crystal	system	method	remark	result
AlH(CH₃)₂F* + RuF₄* → Ru(CH₃)F₄* + AlH(CH₃)F* on RuAl(110) (Al/Ru termination)	-	r2SCAN+rVV10//rev-vdW-DF2	the same calculation in rev-vdW-DF2 missed its lab check; the energy of spin polarization is rev-vdW-DF2's; only an estimate, as no saddle converged; the slab's lower magnetic state isn't used	ΔE‡ from the separately adsorbed reactants 1.13 eV
ScF$_{3}$(100) surface at its five-coordinated site	ligand transfer F* + BBr3 → Br* + BFBr2, which hands Br to a top Sc atom (originally bonded to 5 F), 1.62 nm² cell	transition-state theory on RPBE//r2SCAN+rVV10	r2SCAN+rVV10 missed its lab check on barriers; a higher saddle may lie on the way; a lower path may exist; the saddle covers only a later part of the step	log10 k (k in s⁻¹) at 150 °C, starting from the adsorbed state 9.3; log10 k (k in s⁻¹) at 250 °C, starting from the adsorbed state 10.0